Calculated properties

Task: estimate the DD-PBE0 on HSE06 geometries result for Cu_Ti in anatase (TiO2) (charge -2, spin 1/2, about C2v symmetry, nucleus: Cu with 6 O at 1.95 to 2.32 Å, part of the defect and with the most spin) (remark: transition-metal guests' couplings missed their lab check; the orbital term is left out, and may be large).
Answer: anisotropic part (A∥ − A_iso)/2 of the ⁶³Cu hyperfine interaction -275 MHz

Task: estimate the PBEsol on HSE06 geometries result for the Cu_Zn-F_O complex in B4 ZnO (charge +1, spin 1/2, about Cs symmetry, nucleus: Cu with 3 O at 1.87 to 1.90 Å, part of the defect and with the most spin) (remark: transition-metal guests' couplings missed their lab check; the orbital term is left out, and may be large).
Answer: anisotropic part (A∥ − A_iso)/2 of the ⁶³Cu hyperfine interaction -200 MHz

Task: estimate the DD-PBE0 on HSE06 geometries result for Cu_Ga in beta-Ga2O3 [C2/m] (charge -1, spin 1/2, on the Ga site with 6 O at a mean 2.00 Å, about C1 symmetry, nucleus: Cu with 6 O at 1.95 to 2.25 Å, part of the defect and with the most spin) (remark: transition-metal guests' couplings missed their lab check; the orbital term is left out, and may be large).
Answer: anisotropic part (A∥ − A_iso)/2 of the ⁶³Cu hyperfine interaction 304 MHz

Task: estimate the r2SCAN on HSE06 geometries result for Cu_Si in 4H-SiC (4H polytype, charge -1, spin 1, on the hexagonal site of Si, about C3v symmetry, nucleus: Cu with 4 C at 2.00 to 2.03 Å, part of the defect and with the most spin) (remark: transition-metal guests' couplings missed their lab check; not fully relaxed; the orbital term is left out, and may be large).
Answer: anisotropic part (A∥ − A_iso)/2 of the ⁶³Cu hyperfine interaction -48.4 MHz

Task: estimate the DFT-HSE06 result for Cu_Si in zincblende SiGe (an ordered alloy, charge 0, spin 1/2, about Cs symmetry, nucleus: Cu with 4 Ge at 2.33 to 2.39 Å, part of the defect, 2.39 Å from the atom with the most spin) (remark: transition-metal guests' couplings missed their lab check; not the lowest state that a search found; not HSE06's ground state; probably depends on the cell's size; a mean over unlike nuclei or directions; sensitive to the k-mesh; rough, as it's sensitive to the k-mesh; the orbital term is left out, and may be large).
Answer: anisotropic part (A∥ − A_iso)/2 of the ⁶³Cu hyperfine interaction 52.3 MHz

Q: What does DD-PBE0 on HSE06 geometries give for Cu_Si in c-Si (charge -2, spin 1/2, about Cs symmetry, nucleus: Cu with 4 Si at 2.27 to 2.31 Å, part of the defect, 2.31 Å from the atom with the most spin) (remark: transition-metal guests' couplings missed their lab check; the orbital term is left out, and may be large)?
A: The anisotropic part (A∥ − A_iso)/2 of the ⁶³Cu hyperfine interaction is 57.9 MHz.